1. RuLaCa2Sr (P4/mmm): r2SCAN ρ 3.737 g/cm3, ⟨dNN⟩ 3.008 angstrom, cell parameter a 5.898 angstrom, lattice constant c 5.209 angstrom, mean distance between the ruthenium site and the 6 closest atoms 2.834 angstrom
2. MnPtSe4 (P2/m): rVV10 (remark: not the ground state) B0 45 GPa
3. InAl3Te4 (P63mc): HSE06+D3(BJ) ΔEf -0.4 eV atom⁻¹
4. CdK2FCl3 (Immm): r2SCAN (remark: doubtful) hole effective mass (harmonic mean over directions) 1.018 m0
5. Ta2WVC2 (Pm): PBEsol average DOS within approximately ±0.2 eV of the Fermi level 0.402 states/eV per atom, VRH shear modulus G 150.4 GPa, E_Hill 381.4 GPa, direction-averaged ωp 4.220 eV, directionally averaged resistivity–mean free path product 13.70 10⁻¹⁶ Ω m², Poisson's ratio (Voigt–Reuss–Hill average) 0.268
6. Zn3Mg4O7 (I4/mmm): SCAN+rVV10 calculated min. direct gap 3.465 eV
7. wurtzite MgTe (P6_3mc): PBEsol softest optical mode frequency at q = 0 (negative if unstable) 36.35 cm⁻¹, Tr(κL)/3 at room temperature 8.310 W/(m·K), κph(300 K) perpendicular to the c axis 7.858 W/(m·K), direction-averaged lattice contribution to the thermal conductivity at room temperature with every element isotopically pure 8.541 W/(m·K)
8. InAu5Al (P4/mmm): OFR2 atomic volume 18 Å³/atom